r2SCAN predicts that Cs$_{2}$SrTa$_{2}$O$_{7}$ [I4/mmm, No. 139] has a ρ of 7.05 g/cc, an energy above the lowest-energy combination of other phases of -20 meV/atom and an atomization energy per atom of 6.21 eV atom⁻¹.
r2SCAN gives the (310) surface of Mn2Al2Ge [C2/m] a work function φ of 4.53 eV.